{"formula": "GaN(10-10) with each surface Ga terminated by one F and each surface N by one H", "case": "etch step *Ga + *NH2 + HF(g) → *Ga-F + NH3(g) (HF turning NH2 into NH3; once the site has reacted with 1 HF), 0.99 nm² slab model", "xc": "r2SCAN+rVV10", "remark": "the saddle covers only a later part of the step; charges from the smooth valence density", "atoms-in-molecules charge on the reacting nitrogen atom in the transition structure [e]": -1.44, "atoms-in-molecules charge on the reacting fluorine atom in the transition structure [e]": -0.81, "atoms-in-molecules charge on the reacting hydrogen atom in the transition structure [e]": 0.75}